## La13Rh4Sb9Se4 [R3, rhombohedral]
PBEsol results
calculated energy band gap: 0.00 eV